At the r²SCAN level, NbFeRh2 [P4/mmm] shows an energetic preference for ferromagnetism over the lowest-lying alternative ordering of -21 meV per magnetic atom.

According to r2SCAN+U, CrCuF6 [R-3] has an energetic preference for ferromagnetism over the lowest-lying alternative ordering of -136 meV per magnetic atom.

According to r²SCAN, CaCu5-type Fe5Th has an energetic preference for ferromagnetism over the lowest-lying alternative ordering of 132 meV per magnetic atom.